Computed values

PET-MAD-S 1.6 (machine-learned potential) run on MgYSn2 (P4/mmm) finished: volume per atom = 24.5 Å³ per atom
HSE06 run on Cs2NaAsBr2Cl4 (I4/mmm) finished: volume per atom = 31.6 Å³ per atom
EAM (force field) run on Ti2AgCu (P4mm) (remark: doubtful: it relaxed to a cell whose proportions differ from the given one's by over 8%) finished: elastic tensor component C44 = 68.47 GPa, Poisson's ratio νH in the Hill approximation = 0.366, polycrystalline longitudinal sound velocity = 4.466 km/s, transverse elastic wave velocity in the polycrystal = 2.050 km/s, θD^el = 270.6 K
r²SCAN run on HfZrCo2Zn (Imm2), +2.25% strain along [010], no Poisson relaxation finished: mean nearest-neighbour distance = 2.483 angstrom, minimum distance from Hf to its nearest neighbors = 2.625 angstrom, distance from hafnium to the furthest atom in its first coordination sphere = 3.389 angstrom
rVV10 run on Sb2Se2Te (R-3m), -2% strain applied along the [11-20] axis (remark: doubtful: the gap is so narrow that the bands may be crossed or inverted) finished: calculated E_gap = 0.13 eV
HSE06 run on Mg4SnSSe4 (R3m) finished: calculated minimum direct energy gap = 2.047 eV, harmonic average of the effective mass of holes over crystal directions = 0.662 m₀
PBEsol run on Pt2CuZn (Pmm2) finished: minimum optical phonon frequency ω_min at the Γ point (imaginary modes negative) = 84.50 cm^-1, EPC constant λ = 0.178, electron MFP at 300 K = 18.47 nm
MACE-MPA-0 (machine-learned potential) run on WVN (P3m1) (remark: without LO-TO splitting) finished: ω_max(Γ) = 385 cm^-1
PBEsol run on Zr2N2O (C2/m) (remark: without LO-TO splitting) finished: ω_max(Γ) = 675 cm^-1
r²SCAN run on Ba2C3 (Pnnm) finished: conduction-band effective mass = 0.86 m₀
r²SCAN run on Na2MgZrSe4 (P2/m) finished: conduction-band effective mass = 0.52 m₀
HSE12s run on SiTeI (C2/m) finished: calculated E_gap = 1.81 eV
OFR2 run on Ga3PSb2 (P3m1) finished: volume per atom = 25.4 Å³ per atom
r²SCAN run on MgLaNO (Pmc21) finished: conduction-band effective mass = 0.38 m₀
r²SCAN run on Sr2Zn3O5 (Immm) (remark: without LO-TO splitting) finished: ω_max(Γ) = 610 cm^-1
HSE06 run on CaC2N2SeS (P-1) finished: calculated E_gap = 4.13 eV